Computed values

## Cd1 S4 Si1 Tl2 (I-42m)
r2SCAN+rVV10 results
ΔE_f: -0.70 eV/atom

## Co2 Cs3 O5 (P2_12_12_1)
r2SCAN+U results
ΔE_f: -1.36 eV/atom

## Mg2 Pt1 Zr7 (P4/mmm)
r²SCAN results
ΔE_f: -0.19 eV/atom

## Cl1 Co2 Cs2 Te2 (I4/mmm)
r2SCAN+rVV10 results
ΔE_f: -0.93 eV/atom

## Fe2CoPt (P4/mmm)
r2SCAN+rVV10 results
ΔE_f: -0.21 eV/atom

## F8 Ni1 V1 (Pc)
r2SCAN+U results
ΔE_f: -2.39 eV/atom

## GdRuAl4Ge2 (R-3m)
r²SCAN results
ΔE_f: -0.52 eV/atom

## Cs2 F6 In1 Li1 (P6_3mc)
r²SCAN results
ΔE_f: -3.01 eV/atom